We ran GGA-PBE on TlCuO in Cmcm (remark: doubtful: it relaxed to a cell whose proportions differ from the given one's by over 8%) and found that its heat of formation is -0.5 eV/atom.

When TaNbV2O10 in Pm is calculated with r²SCAN, the heat of formation is -2.7 eV/atom.